First-principles data

Formula, Space group, Case, Functional, Remark, Result
GaIMnS2, P2/m, -, r2SCAN, -, CBM effective mass 0.62 m0
CuPt-ordered GaP0.5As0.5, -, +1.5% biaxial strain in the (11-20) plane, PBEsol, -, average volume per atom 21.8 A^3/atom
Ge2Si2Ti3V, Pmmm, -, PBE, -, average volume per atom 15.1 A^3/atom
Al3O4, Imma, at 6 GPa, MACE-MPA-0 (machine-learned potential), doubtful: it relaxed to a cell whose proportions differ from the given one's by over 8%, average volume per atom 9.3 A^3/atom
CuLiMn4S8, F-43m, -, SevenNet-l3i5 (machine-learned potential), -, average volume per atom 16.6 A^3/atom
Ca2ZnO3, Immm, "+3.6% biaxial strain in the (001) plane, other dimensions held", HSE06@PBE, -, theoretical E_gap 3.71 eV
rock-salt CTi, -, -, AM05, -, density of states within about 0.2 eV of the Fermi energy 0.151 states/eV per atom; average vF 5.610 10⁵ m/s
PbSe, -, "free-standing 2D crystal, -2% biaxial strain in its plane", GFN1-xTB (tight binding), -, lowest Γ-point phonon frequency excluding acoustic modes (imaginary reported as negative) 45.20 cm^-1
ordered Hf0.75Zr0.25O2, Pmm2, +2.25% biaxial strain in the (100) plane, GLLB-SC, -, harmonic mean of the directional hole effective masses 1.430 m0
C3Si2Sn, Cm, -, PBEsol, -, theoretical E_gap 0.00 eV
O6ScSn2Ta, Fm-3m, at 10 GPa, PBEsol, -, harmonic mean of the directional hole effective masses 0.344 m0
ordered CdS0.25Se0.75, P3m1, -, r2SCAN, -, average volume per atom 28.0 A^3/atom